Calculations on aqueous [Co(C6H5N3)(H2O)5]²⁺ (octahedral, quartet, ligand bound by 1 ring N, protonated at ring N; ligand, in any protonation state: benzotriazole) with B3LYP-D4/C-PCM with no outer waters yield a bond length from Co to the ligand's ring N of 2.103 Å, a shortest bond length from Co to water of 2.126 Å and a longest bond length from Co to water of 2.145 Å.

With B3LYP-D4/C-PCM with no outer waters, we obtain for the monocation [Co(C<sub>6</sub>H<sub>4</sub>N<sub>3</sub>)(H<sub>2</sub>O)<sub>5</sub>]⁺ in water solution (octahedral, quartet, ligand bound by 1 ring N; ligand, in any protonation state: benzotriazole) a bond length from Co to the ligand's ring N of 2.069 Å, a shortest bond length from Co to water of 2.118 Å and a longest bond length from Co to water of 2.155 Å.